Al self-diffusion along the Σ19 (331)[1-10] symmetric tilt grain boundary in fcc Al; RPBE (remark: the same calculation in r2SCAN missed its lab check; may depend on the cell's width); migration energy of the Al self-interstitial atom (SIA) in the [11-6] direction 0.50 eV